Calculated properties

Formula	Symmetry	System	Functional	Remark	Result
monoclinic Fe2Co3PdPt	#8	-	LDA	-	total magnetic moment per atom 1.56 μB/atom
Cu2CdSnS3Se	Cm	Bi substituting for Sn, 1 in 4	HSE12s	doubtful: a hybrid seldom loses a moment, so this one has probably kept a false state from its start	computed max. energy gap near EF 0.894 eV; computed HOMO-LUMO gap 0.000 eV; total magnetic moment per cell 0.000 μB; maximum atom-resolved spin moment 0.000 μB
(11-20) rhombohedral MgCd2HgTe4 surface	#160	9.2 Å slab	HISS	-	valence band maximum below the vacuum level 6.01 eV
antiperovskite Sr3SnO	#221	sulfur dopant on an oxygen site, 1-in-7 replacement	HSE06	-	computed max. energy gap near EF 0.210 eV; computed HOMO-LUMO gap 0.210 eV
(1 1 0) cubic AuNiSb surface	#216	8.5 Å slab	r²SCAN	-	WF 4.78 eV
Mg5VO6	C2/m	(010) surface, 13.4 Å film	mBEEF	doubtful	total magnetic moment per atom 0.22 μB/atom
trigonal Sc9Al3O2	#164	cobalt dopant on an aluminum site (site 1 of 2), 16.7% Co-doped	PBEsol+DMFT	-	maximum long-time d-shell magnetic moment in the paramagnetic phase 0.483 μB; largest instantaneous d-electron local moment 1.597 μB
monoclinic Fr2Na3I5	#12	magnesium dopant on a sodium site (6-fold site), 1-in-9 replacement	r²SCAN	-	total magnetic moment per cell 1 μB
tetragonal ZrTi3Au4	#99	niobium dopant on a zirconium site, 1-in-4 replacement	PBEsol	-	electronic density of states near the Fermi level (within about 0.4 eV) 0.594 states/eV per atom
rhombohedral K2NaYI6	#146	sulfur dopant on an iodine site (site 2 of 2), 1-in-18 replacement	HSE06	-	computed max. energy gap near EF 2.638 eV; computed HOMO-LUMO gap 1.760 eV; total magnetic moment per cell 1 μB; maximum atom-resolved spin moment 0.662 μB
(0 1 0) monoclinic RuRhTe4 surface	#14	12.8 Å slab	HSE06	doubtful: it includes the strain energy of another functional's geometry	surface energy per unit area 0.60 J m-2
triclinic BaMnP2O7	#2	-	PBEsol+DMFT	-	maximum long-time d-shell magnetic moment in the paramagnetic phase 4.870 μB; largest instantaneous d-electron local moment 4.883 μB
(11-20) rhombohedral CoNiCu3 surface	#160	7.4 Å slab	PBEsol	-	surface energy per unit area 2.30 J m-2
KRb2TiCl6	R-3	-	HISS	-	total magnetic moment per atom 0.10 μB/atom
(0 1 0) monoclinic Y6Bi5Te surface	#12	13.2 Å slab	PBEsol	-	WF 3.81 eV
(0 0 1) tetragonal Hf2TiO6 surface	#136	14.0 Å slab	r²SCAN+D3(BJ)	-	surface energy per unit area 2.41 J m-2